LAK predicts that TaCr2 (Fd-3m) (+2% uniaxial strain along [111]) has a density of states within about 0.2 eV of the Fermi energy of 0.788 states/eV per atom, a strain-induced change in total energy of 4.543 meV atom⁻¹ and a uniaxial stress (tension positive) of 5.110 GPa.
DFT-r2SCAN predicts that PdCuAl2 (P4/mmm) has a lowest zone-center optical phonon frequency (negative if imaginary) of 88.23 cm⁻¹.
DFT-HSE06 gives ScAlN2 (Pmmn) (+3% uniaxial strain parallel to [100]) a calculated Eg^dir of 2.051 eV.
DFT-HSE06 gives TiIrP (P-62m) an average volume per atom of 13.7 Å^3/atom.
r2SCAN+SOC predicts that Mg2AgGaTe4 (I-42m) (+3% uniaxial strain parallel to [001]) has an average volume per atom of 32.5 Å^3/atom.
DFT-HSE06 gives BaPdInZn2 (I4mm) a lowest zone-center optical phonon frequency (negative if imaginary) of 27.47 cm⁻¹.
DFT (LDA) gives Mg3Ir2RhAl3 (P-62m) a formation energy from the elements of -0.58 eV atom⁻¹.
DFT-HSE06 predicts that RbLi2Sb (R3m) has a calculated Eg^dir of 0.940 eV.
DFT-HSE06 gives ScZn2Al3 (P6/mmm) a density of states within about 0.2 eV of the Fermi energy of 0.323 states/eV per atom.
SevenNet-l3i5 (machine-learned potential) predicts that Sr2Mn2OS2F2 (I4/mmm) has an average volume per atom of 17.8 Å^3/atom.
DFT (LDA) gives VMn3 (Pm-3m) (remark: without LO-TO splitting) a top zone-centre optical mode of 383 cm⁻¹.
DFT-PBEsol gives MoCuZn2 (P4/mmm) a θD^el of 324.1 K.
SG4 predicts that NaCuS (P-6m2) (remark: without LO-TO splitting) has a top zone-centre optical mode of 284 cm⁻¹.
DFT (LDA) predicts that RhIn2 (Fm-3m) has an average volume per atom of 20.1 Å^3/atom.
DFT-r2SCAN predicts that VNi6Cd (P4/mmm) has an average volume per atom of 11.6 Å^3/atom.
r2SCAN+rVV10 predicts that marcasite-type nickel diselenide (Pnnm) has a density of states within about 0.2 eV of the Fermi energy of 0.593 states/eV per atom.
DFT-r2SCAN gives Ge5C (P21) (uniaxial ε_[010] = +4.5%, ε⊥ = 0) a density of states within about 0.4 eV of the Fermi energy of 0.234 states/eV per atom, a strain-induced change in total energy of 9.403 meV atom⁻¹ and a uniaxial stress (tension positive) of 3.306 GPa.
MACE-MPA-0 (machine-learned potential) predicts that CdCoSnSe4 (I-4) (remark: not the ground state) has an isotropic shear modulus μ (Hill approximation) of 13.11 GPa, a Young's modulus E in the Hill approximation of 33.14 GPa, a single-crystal elastic constant C11 of 32.21 GPa, a single-crystal elastic constant C12 of 18.00 GPa, a single-crystal elastic constant C13 of 18.29 GPa and a single-crystal elastic constant C33 of 37.60 GPa.
PET-MAD-S 1.6 (machine-learned potential) gives MgHf3N4 (Pm-3m) a B0 of 244 GPa.
DFT-HSE06 gives InGa3Sb4 (Pmm2) (remark: doubtful: it includes the strain energy of another functional's geometry) a formation energy from the elements of -0.23 eV atom⁻¹.
r2SCAN+rVV10 predicts that Zr2ZnN (C2/m) has a density of states within about 0.4 eV of the Fermi energy of 0.438 states/eV per atom.
rVV10 gives BiAlO3 (R-3) (remark: without LO-TO splitting) a top zone-centre optical mode of 684 cm⁻¹.
rVV10 predicts that GeSi8C (R3m) (at p = 4 GPa) has a density of states within about 0.2 eV of the Fermi energy of 0.062 states/eV per atom.
PET-MAD-S 1.6 (machine-learned potential) predicts that Ti4AlSiN2 (P-6m2) (remark: without LO-TO splitting) has a top zone-centre optical mode of 579 cm⁻¹.